When ordered GaP₀.₂As₀.₄Sb₀.₄ (010) (Cm, no. 8) (6.1-Å-thick slab) is calculated with GGA-PBEsol, the electron affinity is 4.84 eV. When Ag₂GeSSe₂ (010) (Cmc2₁, no. 36) (3.6-Å-thick slab) is calculated with GGA-PBEsol, the electron affinity is 4.00 eV. We ran r²SCAN on KNaZnSe₂ (001) (C2/c, no. 15) (5.4-Å-thick slab) and found that its electron affinity is 2.25 eV. We ran HSE on strontium tungstate (110) (Cmc2₁, no. 36) (7.5-Å-thick slab) and found that its electron affinity is 2.04 eV. We ran GGA-PBEsol on RbMgCrF₆ (112̄0) (P312, no. 149) (10.5-Å-thick slab) and found that its electron affinity is 4.54 eV. We ran r²SCAN+rVV10 on silver metaborate (001) (C2/c, no. 15) (3.8-Å-thick slab) and found that its electron affinity is 3.33 eV. We ran HSE12 on SnTaO₃ (100) (C2, no. 5) (5.2-Å-thick slab) and found that its electron affinity is 4.04 eV. When ordered Mg₀.₂Cd₀.₂Zn₀.₆Te (100) (Imm2, no. 44) (8.8-Å-thick slab) is calculated with MS0, the electron affinity is 3.43 eV. We ran MS1 on Fr₂PoCl₄Br₂ (100) (I4/mmm, no. 139) (7.7-Å-thick slab) and found that its electron affinity is 3.39 eV. We ran vdW-DF-cx on strontium orthosilicate (010) (Fddd, no. 70) (7.6-Å-thick slab) and found that its electron affinity is 2.40 eV. When cesium auride oxide (101̄0) (P6₃/mmc, no. 194) (20.1-Å-thick slab) is calculated with GGA-PBEsol, the electron affinity is 1.63 eV. We ran optB86b-vdW on Tl₂ZnF₄ (100) (I4/mmm, no. 139) (10.3-Å-thick slab) and found that its electron affinity is 3.15 eV. We ran r²SCAN+rVV10 on a Te-for-Cl substitution (Te_{Cl}) in a sheet of MnSn₂O₂Cl₂ (site fraction 1/10) (remark: not the ground state) and found that its electron affinity is 4.93 eV. When a 2D sheet of CaOCl (C2/m, no. 12) (1L) is calculated with HISS, the electron affinity is 2.95 eV. When the (110) surface of KNa2Sb (Fm-3m) (10.9 Å film) is calculated with rev-vdW-DF2, the electron affinity is 2.94 eV. In the lab, KNa2Sb (cubic, Fm-3m) shows an electron affinity of 1 eV (p-type photocathode). When a 2D sheet of ordered Hf₀.₅Zr₀.₅S₁.₇₅Se₀.₂₅ (Cm, no. 8) (1L) is calculated with rev-vdW-DF2, the electron affinity is 5.39 eV. We ran r²SCAN+D3(BJ)-ATM on the (100) surface of Ca2MgSe3 (Immm) (4.0 Å film) and found that its electron affinity is 2.31 eV. When a 2D sheet of ordered W₀.₈Mo₀.₂S₁.₄Se₀.₆ (Cm, no. 8) (1L) is calculated with rVV10 (remark: doubtful), the electron affinity is 4.12 eV. We ran HSE on a thin (112̄0)-oriented layer of ordered K₀.₅Na₀.₅GeAs (approx. thickness 8 Å, In instead of the outermost Na) and found that its electron affinity is 2.56 eV. When ZrMoO₄ (110) (I4₁/amd, no. 141) (8.8-Å-thick slab) is calculated with HSE, the electron affinity is 2.42 eV. When CaCoF₄ (001) (I4₁/a, no. 88) (8.2-Å-thick slab) is calculated with r²SCAN, the electron affinity is 3.49 eV. When MgCd₂STe₂ (112̄0) (P3m1, no. 156) (8.8-Å-thick slab) is calculated with GGA-PBEsol, the electron affinity is 3.98 eV. We ran r²SCAN+D4 on Al₃P₂Sb (010) (Imm2, no. 44) (12.1-Å-thick slab) and found that its electron affinity is 4.29 eV. When Sr2PbO4-type cadmium orthostannate (110) (9.7-Å-thick slab) is calculated with HISS, the electron affinity is 4.15 eV.